Computed values

[GGA-PBEsol] Ru diffusion along the Σ3 (111)[1-10] symmetric tilt grain boundary in fcc Cu (remark: the same calculation in r2SCAN missed its lab check): substitutional Ru energy relative to the most stable Ru site there = 0.00 eV, relative energy of the substitutional Ru–vacancy pair on Cu sites, referenced to the most stable Ru state there = 1.26 eV